First-principles data

compound; space group; case; functional; remark; result
TiC; Fm3̄m; bound P–vacancy pair, with the vacancy on the Ti site,; r2SCAN+rVV10 on rescaled r2SCAN geometries; "not checked against measurements; the lowest interstitial has a host atom off its site, which may take a high barrier to reach; in the undisturbed crystal it would dissolve less, bind to vacancies more strongly and perhaps move faster; the lone vacancy reconstructs, with host C displaced off the lattice sites"; "log10 of the vacancies per host atom needed to trap half of the P (100 °C) -76.8; log10 of the vacancies per host atom needed to trap half of the P (400 °C) -42.3; log10 of the vacancies per host atom needed to trap half of the P (800 °C) -26.3"
bare, unpassivated (110) GaAs; -; "F atom (bonded to C; 2.3 Å above the adsorbate-free surface's top heavy atom; one of 3 alike) of intact adsorbed hexafluoroacetylacetone (enol), adsorption density 0.74 nm⁻²"; r2SCAN on r2SCAN+rVV10 geometries; -; "Bader charge of F (ground state) -0.68 e; Bader charge of F (with the core hole, counting its charge) 0.05 e; adsorbate's gain of Bader electrons with the core hole (which overstates the charge transfer) 0.19; range of the initial-state F 1s shifts over the like atoms (highest less lowest) 0.19 eV"
hydroxylated monoclinic HfO2(-111), with 2.3 terminal OH and 2.3 bridging OH per nm²; -; "surface Hf atom (bonded to H and 6 O; 2.1 Å below the adsorbate-free surface's top heavy atom) beside intact adsorbed AlHMe2, coverage 0.76 per nm²"; r2SCAN ΔSCF on r2SCAN+rVV10 geometries; "its lab check passed, but had no case like this; its calibration, in a metal, may not carry over; a bond of the surface opens; less sure for a transition metal in a compound"; core-level Hf 4f7/2 binding energy (from the vacuum level of the adsorbate-free surface, calibrated to one measured line) 21.32 eV
a regular Si-Si bond with added 2 Cl near the interface of SiO2 on Si(001) (model 2); -; 1.9 Å into the Si from interface 1; DFT-HSE06; "one site in one model; its depth differs with its charge; not checked against measurements"; "binding energy (positive if bound) relative to 2 free Cl atoms (charge 0 before and after) 3.97 eV; binding energy (positive if bound) relative to 2 free Cl atoms (Fermi level at the VBM of Si) 3.97 eV; binding energy (positive if bound) relative to 2 free Cl atoms (Fermi level at mid-gap of Si) 3.97 eV; binding energy (positive if bound) relative to 2 free Cl atoms (Fermi level at the CBM of Si) 3.97 eV"
aqueous cleavage of the Si-O bond of SiH2(SiH3)-OH (a cluster model of silicon) by acid hydrolysis with H3O⁺; -; 3 additional explicit H₂O, etchant at 1 mol L⁻¹, associative reaction path; DLPNO-CCSD(T)/CBS//B3LYP-D4 plus ωB97M-V/SMD solvation; "this method missed its lab check; probably too high, as the hydronium must stay beside the bond"; "Gibbs energy barrier at 25 °C (largest rise from the reactants or any minimum reached first) 52.6 kJ/mol; log10 of the Eyring rate per bond in s⁻¹ (25 °C, 1 mol/L of etchant) 3.6"
Pca2_1 Hf₀.₅Zr₀.₅O₂(111) ferroelectric capacitor with Pt(111) electrodes under short-circuit boundary conditions; -; 6 cation planes thick, ordered alloy, fcc Pt strained to fit the film, abrupt single-domain model, polarization counted from cubic fluorite, with 1 O added for each outermost cation at its top interface, at the bottom electrode; LDA on r2SCAN+rVV10 geometries; "the same calculation in r2SCAN+rVV10 missed its lab check; an electrode reconstructed; includes any change in the interface's bonding"; change in the electron barrier on polarization switching (pointing away from the electrode minus toward it) 0.19 eV
β-Si₃N₄(0001) surface with 6.0 OH/nm² and 6.0 NH/nm²; -; reaction O-H* + WF6 → O-WF5* + HF (first ligand exchange), simulation cell of area 1.50 nm²; transition-state theory on r2SCAN+rVV10; "this method missed its lab check on barriers; a lower path may exist"; "log10 of the rate of crossing the barrier in s⁻¹ (from the gas at 1 Torr, per free site, 100 °C) -5.1; log10 of the rate of crossing the barrier in s⁻¹ (from the gas at 1 Torr, per free site, 200 °C) -3.9; log10 of the rate of crossing the barrier in s⁻¹ (from the gas at 1 Torr, per free site, 300 °C) -3.1; log10 of the rate of crossing the barrier in s⁻¹ (from the gas at 1 Torr, per free site, 400 °C) -2.5"
post-abstraction complex for VOCl₃ + SiCl₃ → VOCl₂ + SiCl₄ (gas phase); -; doublet state; ωB97M-V//ωB97X-D3(BJ); not checked against measurements; enthalpy at 298 K relative to the separated reactants -225.8 kJ/mol